Calculated properties

## [Sb(H₃SiO₄)(OH)₂](aq) + H₂O ⇌ [Sb(H₂SiO₄)(OH)₂(H₂O)]⁻(aq) + H⁺(aq), ligand, in any protonation state: silicate
ωB97M-V/SMD//B3LYP-D4 with 12 explicit outer waters plus a DLPNO-CCSD(T) correction found without them results
remark: the same calculation in ωB97M-V/SMD missed its lab check; the method's mean absolute error on like measurements is 1.9 log units
acid dissociation exponent at 25 °C: 11.2

## gaseous W(OMe), name: methoxotungsten
binary-encounter-Bethe (BEB) theory on G0W0 levels//ωB97X-D3(BJ) results
remark: not checked against measurements; a ground state's spin is unsure
total cross section for ionization by electron impact at 8 eV: 0.426 Å²
total cross section for ionization by electron impact at 10 eV: 1.73 Å²
total cross section for ionization by electron impact at 12 eV: 2.90 Å²
total cross section for ionization by electron impact at 15 eV: 4.60 Å²
total cross section for ionization by electron impact at 20 eV: 7.01 Å²
total cross section for ionization by electron impact at 30 eV: 9.93 Å²

## low-cristobalite SiO₂(101) (single-silanol coverage: 4.9 nm⁻²), band of the bend of OH bonded to Si (one mode per cell) at the reacting site before the step Mg-O-H* + Hf(NMe2)4 → Mg-O-Hf(NMe2)3* + HNMe2 (earlier: MgCp2 binds at O-H and loses Cp as CpH, then H2O replaces the grafted group's Cp with OH, releasing CpH), simulation cell of 1.6 nm²
r2SCAN+rVV10 results
remark: other bonds also changed, which the equation doesn't show
fraction of the band's vibrational character from the assigned motion: 69 %

## the aqueous cleavage of the Si-O bond of Si(NH2)2(OH)-OSiH3 (a cluster model of silicon oxynitride) by HF2⁻ with NH4⁺, 3 further explicit waters, etchant at 1 mol/L, its parts already together, associative path
r2SCAN-D4/SMD//B3LYP-D4 results
remark: this method missed its lab check
Int3 adduct free energy vs. free reactants (25 °C): -76.8 kJ mol⁻¹
relative Gibbs energy of TS4 (Si-O bond breaking, 25 °C, separated reactants set to zero): 0.9 kJ mol⁻¹
relative free energy of the product complex (PC) at 25 °C, with the sum of the isolated reactants set to zero: -12.3 kJ mol⁻¹